hydroxylated monoclinic HfO2(001) surface (7.6 bridging OH/nm²), intact adsorbed H2O2, coverage 0.95 × 10¹⁴ cm⁻² by r2SCAN on r2SCAN+rVV10 geometries => adsorption-induced vacuum level shift ΔE_vac (relative to the surface without adsorbate) -0.17 eV
SiO2(101) (α-cristobalite, single SiOH: 4.9 nm⁻²), adsorbed product of the step O-HfCl3* + Me2NNH2 → O-HfCl2(NHNMe2)* + HCl (earlier: HfCl4 binds at O-H and loses Cl as HCl), coverage 0.61 × 10¹⁴ cm⁻² by r2SCAN on r2SCAN+rVV10 geometries (remark: the product may have lower forms) => adsorption-induced vacuum level shift ΔE_vac (relative to the surface without adsorbate) -0.30 eV